Simulation summary

Q: What does LAK ΔSCF on r2SCAN geometries give for an In atom (neighbours O at 2.07, 2.11, 2.11, 2.19 and 2.25 Å; nearest metal In at 3.16 Å; 2.31 Å from the defect) at an O vacancy (charge +2; the missing O was bonded to 3 In; nearest metals In at 2.2 Å, In at 2.3 Å, In at 2.3 Å, In at 3.6 Å and In at 3.6 Å) in amorphous oxide of In and Ga in the atomic ratio 3:1 (remark: not checked against measurements; a learned potential made the glass; without the cell's charged background, about 0.2 eV higher per unit of positive charge)?
A: The core-level In 3d binding-energy shift (relative to its element's mean in the defect-free film) is 0.26 eV.

Q: What does r2SCAN with semicore states give for a Ga atom (bonded to 4 O at 1.82 to 1.90 Å) in a-InGaZnO (In:Ga:Zn = 2:1:3) (defect-free, melt-quenched sample 2) (remark: such values missed their lab check; a learned potential made the glass)?
A: The quadrupole coupling C_Q of ⁷¹Ga is 19.9 MHz.

Q: What does PBE0-D3(BJ)//ωB97X-D3(BJ) give for the Pt(CH₃)F₅···Al(CH₃)₂F product complex formed by gas-phase ligand exchange between PtF₆ and Al(CH₃)₃ (triplet electronic state) (remark: not checked against measurements; strong spin-orbit coupling is left out)?
A: The enthalpy at 298 K relative to the separated reactants is -588.3 kJ/mol.

Task: estimate the optB88-vdW//rev-vdW-DF2 result for the reaction Mo(CH2CHCH2)Cp(CO)2* + O* → Mo(CH2CCH2)Cp(CO)2* + OH* on Mo(111) (remark: this method puts whole depositions too far uphill).
Answer: reaction energy (each species adsorbed separately) -0.90 eV

Task: estimate the LAK on r2SCAN geometries result for an O vacancy holding one H (charge 0; as H on metal; the missing O was bonded to 3 In; nearest metals In at 1.6 Å, In at 2.1 Å, In at 2.4 Å, In at 3.1 Å and In at 3.8 Å) in amorphous In2O3 (remark: not checked against measurements; a learned potential made the glass; this form is never the stable one in HSE06).
Answer: standard deviation of the whole ESR pattern from In, Ga and H hyperfine splittings 206.0 mT, standard deviation of the whole ESR pattern from In, Ga and H hyperfine splittings (without the nucleus that adds most) 128.3 mT and participation ratio of the spin (as a share of a cell of about 180 atoms) 0.059

Task: estimate the LDA result for vacancy-compensated Y-doped Pca2₁ ZrO₂, Y on 6.25% of cation sites and vacancies on 1.56% of O sites (fully relaxed, one Zr₃₀Y₂O₆₃ special quasirandom structure (SQS), single-domain, x_1 along the long axis and x_3 along P, with P referenced to fluorite) (remark: not checked against measurements).
Answer: piezoelectric constant d33 -3.5 pm/V, piezoelectric constant d31 0.8 pm/V, piezoelectric constant d32 -3.4 pm/V, piezoelectric constant d15 -1.0 pm/V, piezoelectric constant d24 9.6 pm/V and piezoelectric constant d33,f of a clamped film (along c) -4.40 pm/V

Task: estimate the transition-state theory with Eckart tunneling on PW6B95-D3(BJ)//ωB97X-D3(BJ) result for the metathesis reaction SiH₂Cl₂ + AlH₃ → SiH₃Cl + AlH₂Cl in the gas phase (remark: not checked against measurements; overstated, as the saddle lies below the reactants).
Answer: log10 of the rate constant in cm³ molecule⁻¹ s⁻¹ (100 °C, high-pressure limit) -12.6, log10 of the rate constant in cm³ molecule⁻¹ s⁻¹ (200 °C, high-pressure limit) -12.7, log10 of the rate constant in cm³ molecule⁻¹ s⁻¹ (300 °C, high-pressure limit) -12.8 and log10 of the rate constant in cm³ molecule⁻¹ s⁻¹ (400 °C, high-pressure limit) -12.8

Q: What does PW6B95-D3(BJ)//ωB97X-D3(BJ) give for the gas-phase reaction RuO4 + SiH(OSiH3)3 → RuO2(OSi(OSiH3)3)(OH) (second reactant: a molecular model of a hydride; surface modeled: silica) (remark: not checked against measurements)?
A: The activation enthalpy at 298 K (from separated reactants, singlet path) is 26.1 kJ/mol.

Task: estimate the r2SCAN-D4/SMD//B3LYP-D4 with 12 explicit outer waters result for [VF(H₂O)₅]2+ = [VF(OH)(H₂O)₄]+ + H+ (aqueous) (remark: the same calculation in ωB97M-V/SMD missed its lab check; the method's mean absolute error on like measurements is 2.6 log units).
Answer: pKa at 25 °C -0.4

Task: estimate the r2SCAN with semicore states result for an O atom (bonded to 2 In, 1 Ga and 1 Zn at 1.78 to 2.31 Å) in a-InGaZnO (In:Ga:Zn = 1:1:2) (defect-free, melt-quenched sample 6) (remark: such values missed their lab check; a learned potential made the glass).
Answer: quadrupole coupling C_Q of ¹⁷O -3.39 MHz

Task: estimate the r2SCAN+rVV10 result for perovskite-structured BaTiO₃ ((111) film, 0% epitaxial strain, Cm phase) (remark: not checked against measurements; functionals give different space groups).
Answer: effective coordination number of Ti 5.2, largest displacement of Ti from its ideal site 0.18 Å and largest displacement of O from its ideal site 0.03 Å

Q: What does transition-state theory on RPBE//r2SCAN+rVV10 give for the reaction SiHCl* → Si* + HCl(g) (elimination from an adsorbed fragment; the group's Cl leaves with one of its own H atoms) bridging the two atoms of one dimer (Ge and Ge) on otherwise H-terminated Si(001)-(2×1) with a top layer of Ge (lateral cell area of 2.36 nm²) (remark: not checked against measurements)?
A: The log10 of the rate constant of crossing the barrier in s⁻¹ (400 °C) is -3.4, the log10 of the rate constant of crossing the barrier in s⁻¹ (600 °C) is 0.5, the log10 of the rate constant of crossing the barrier in s⁻¹ (800 °C) is 3.0 and the log10 of the rate constant of crossing the barrier in s⁻¹ (1000 °C) is 4.8.

Task: estimate the r2SCAN result for an O atom (bonded to 2 In and 1 Ga; to 3 In and 1 Ga without the defect; 2.30 Å from the defect) at an O vacancy (charge +2; the missing O was bonded to 2 In, 1 Ga and 1 Zn; nearest metals In at 2.3 Å, Zn at 2.5 Å, In at 3.0 Å, Ga at 3.3 Å and Ga at 3.4 Å) in melt-quenched amorphous InGaZnO₄ (quench rate 270 K/ps) (remark: not checked against measurements; a learned potential made the glass; includes a lasting rearrangement of the glass; without the cell's charged background, about 0.2 eV higher per unit of positive charge; with the core hole its sign may differ).
Answer: initial-state O 1s binding-energy shift (relative to its element's mean in the defect-free film) 0.33 eV and initial-state O 1s binding-energy shift (relative to the same atom without the defect) 0.26 eV

Task: estimate the r2SCAN-D4//ωB97X-D3(BJ) result for the gas-phase ligand exchange MoCl4 + Zn(C2H5)2 → Mo(C2H5)Cl3 + Zn(C2H5)Cl (remark: not checked against measurements).
Answer: reaction enthalpy at 298 K -63.2 kJ/mol

Q: What does r2SCAN-D4//ωB97X-D3(BJ) give for the reaction of NbCl₅ with H₂O₂ to form Nb(OOH)Cl₄ and HCl in the gas phase (remark: the same calculation in ωB97M-V missed its lab check on transition metals' reaction enthalpies)?
A: The reaction enthalpy at 298 K is -33.3 kJ/mol.

Q: What does r2SCAN with spin–orbit coupling give for C15 YNi₂ (relaxed using the r2SCAN functional)?
A: The ballistic conductance per area (across the (001) plane) is 0.313 ×10¹⁵ S/m², the ballistic conductance per area (across the (110) plane) is 0.328 ×10¹⁵ S/m² and the ballistic conductance per area (across the (111) plane) is 0.337 ×10¹⁵ S/m².

Task: estimate the HSE06 on r2SCAN geometries result for an O atom (bonded to 1 In and 3 Zn; 3.07 Å from the defect) at an O vacancy holding one H (charge +1; as H on metal; the missing O was bonded to 4 Zn; nearest metals Zn at 1.9 Å, Zn at 2.1 Å, Zn at 2.4 Å, Zn at 2.8 Å and Zn at 2.9 Å) in a-InGaZnO (In:Ga:Zn = 1:1:4) (remark: such values missed their lab check; a learned potential made the glass).
Answer: quadrupole coupling C_Q of ¹⁷O -3.11 MHz

Q: What does transition-state theory with Eckart tunneling on ωB97M-V//ωB97X-D3(BJ) give for the gas-phase reaction Hf(CH3O)3Cp + SiH3NHSiH3 → Hf(N(SiH3)2)(CH3O)2Cp + CH3OH (second reactant: a molecular model of an imide bridge; surface modeled: silicon nitride) (remark: not checked against measurements)?
A: The log10 of the reaction probability per collision (100 °C, high-pressure limit) is -11.3, the log10 of the reaction probability per collision (200 °C, high-pressure limit) is -10.5, the log10 of the reaction probability per collision (300 °C, high-pressure limit) is -9.9 and the log10 of the reaction probability per collision (400 °C, high-pressure limit) is -9.5.

Task: estimate the RPBE//rev-vdW-DF2 result for the decomposition of chemisorbed or physisorbed CH₃CNHCH₃ to surface-bound CH₃CNHCH₂ and H on Ni/Si-terminated NiSi(111) (remark: not checked against measurements).
Answer: reaction energy (each species adsorbed separately) -0.05 eV

Q: What does PBE0-D3(BJ)//ωB97X-D3(BJ) give for the gas-phase dissociative ionization e⁻ + Ni(CO)3(CNMe) → Ni(CO)3⁺ + CNMe + 2 e⁻ (CNMe: methyl isocyanide) (remark: not checked against measurements; the double hybrid and the other functionals disagree)?
A: The thermochemical threshold energy at 0 K is 9.12 eV.

Task: estimate the PBEsol on rescaled r2SCAN geometries result for a free-standing (100) slab, 0.72 nm thick, of cubic nickel monoaluminide in Pm3̄m (thickness 5 atomic layers, two Al-terminated surfaces, plus an ordered top-side Cl adlayer, areal density 6.1 at./nm², T = 300 K, I ∥ [010]) (remark: not checked against measurements).
Answer: ballistic conductance per width (Fermi level shifted by -0.2 eV) 9.16 G₀/nm, ballistic conductance per width (Fermi level shifted by -0.1 eV) 8.04 G₀/nm, ballistic conductance per width (Fermi level shifted by +0.1 eV) 8.40 G₀/nm and ballistic conductance per width (Fermi level shifted by +0.2 eV) 8.84 G₀/nm

Task: estimate the RPBE//rev-vdW-DF2 result for the reaction Ir(acac)3* → Ir(CH3C(O)CHC(CH2)O)(acac)2* + H* on Si-terminated IrSi(011) (axes b < a < c) (acac: acetylacetonate) (remark: the barrier may be too low, as DFT didn't follow the whole path).
Answer: energy of the transition state relative to the gas-phase reactant 2.24 eV

Task: estimate the r2SCAN on r2SCAN+rVV10 geometries result for one NO molecule in organosilicate glass (SiCOH) with CH3/Si = 1/3 (Si₃₀C₁₀O₅₅H₃₀ model) (one amorphous cell, at the diffusion path's bottleneck, nearest atom 1.45 Å from its center in the gas-free matrix, minimum penetrant–matrix distance N–H 2.37 Å) (remark: not checked against measurements; the glass is a bond-switching model; the search can miss sites where the gas takes an electron or reacts; a lower site may be missing).
Answer: barrier to diffusion (highest point of the easiest path through the glass, relative to the lowest site) 0.63 eV

Task: estimate the r2SCAN result for tetragonal CaCu₂Si₂ in I4/mmm (relaxed using the r2SCAN functional).
Answer: mean Fermi velocity 8.80 ×10⁵ m/s

Task: estimate the rev-vdW-DF2 result for Al adatom layer on the (111) face of platinum (lateral cell area: 1.29 nm²).
Answer: work function (0.8 per nm²) 5.46 eV, mean Bader charge per adsorbate (0.8 per nm²) 1.44 e, work function (2.3 per nm²) 4.89 eV, mean Bader charge per adsorbate (2.3 per nm²) 1.36 e, work function (4.7 per nm²) 4.48 eV and mean Bader charge per adsorbate (4.7 per nm²) 1.50 e

Q: What does r2SCAN with spin–orbit coupling give for hexagonal Cs₇O in P6̄m2 (relaxed using the r2SCAN functional)?
A: The ballistic conductance per area (across the (0001) plane) is 0.0983 ×10¹⁵ S/m², the ballistic conductance per area (across the (10-10) plane) is 0.104 ×10¹⁵ S/m², the ballistic conductance per area (across the (11-20) plane) is 0.107 ×10¹⁵ S/m² and the ballistic conductance per area (across the (10-11) plane) is 0.110 ×10¹⁵ S/m².

Q: What does r2SCAN+rVV10 give for the reaction Hf-O + H2O → Hf-OH + H-O of one molecule with one Hf-O bond in amorphous phase of HfAl₂O₅ (3-bond average, typical sites) (remark: this method missed its lab check on reaction energies; a learned potential made the glass; the search is unsure in glasses with a metal; many such bonds gave no path; at some sites the attacked bond doesn't fully break)?
A: The reaction energy (from the free gas and the empty glass, negative if favourable) is 0.01 eV.

Q: What does r2SCAN+rVV10 give for Zr(NEtMe)4 adsorbed on bare cubic TaN(100), distorted (adsorbed without dissociation, 0.65/nm²) (remark: this method missed its lab check; the thin slab distorts; the surface is metastable, as it has a lower form)?
A: The adsorption energy (negative if bound) is -3.91 eV.

Task: estimate the r2SCAN ΔSCF on r2SCAN+rVV10 geometries result for an O atom (in O2; bonded to O, and to N of the surface) of reacted O2 (split into O (on N) and O (on Si)) on amorphous Si₃N₄ bearing 4.3 NH₂ groups and 4.3 NH groups per square nanometer (adsorbed at an areal density of 0.86/nm²) (remark: not checked against measurements; one small patch, and a learned potential made the glass; the surface is metastable, as it has a lower form; other products may be lower; less sure, as electrons probably drifted into a level that the hole pulls down).
Answer: core-level O 1s binding-energy shift (relative to O bonded to 2 H in gaseous H2O) -2.75 eV and final-state (screening) part of the O 1s shift (relative to O bonded to 2 H in gaseous H2O) -4.17 eV

Q: What does r2SCAN+rVV10 give for a single Fe adatom on monolayer MoS2?
A: The distance to the nearest S atom (at its lowest site) is 2.14 Å, the height above the clean surface's outermost atom (at its lowest site) is 1.00 Å, the Bader charge (at its lowest site) is 0.72 e and the magnitude of its Hirshfeld spin moment (at its lowest site) is 2.39 μB.

Q: What does ωB97M-V//ωB97X-D3(BJ) give for the gas-phase dissociation 1-C4F8⁻ → C2F5⁻ + C2F3 (parent molecule: octafluoro-1-butene) (remark: not checked against measurements)?
A: The dissociation energy at 0 K is 3.08 eV.

Q: What does transition-state theory with Eckart tunneling on PW6B95-D3(BJ)//ωB97X-D3(BJ) give for the gas-phase abstraction reaction of H atoms with WOCl₄ to give WOCl₃ and HCl (remark: not checked against measurements; strong spin-orbit coupling is left out)?
A: The log10 of the rate constant in cm³ molecule⁻¹ s⁻¹ (100 °C, high-pressure limit) is -10.4, the log10 of the rate constant in cm³ molecule⁻¹ s⁻¹ (200 °C, high-pressure limit) is -10.3, the log10 of the rate constant in cm³ molecule⁻¹ s⁻¹ (300 °C, high-pressure limit) is -10.2 and the log10 of the rate constant in cm³ molecule⁻¹ s⁻¹ (400 °C, high-pressure limit) is -10.1.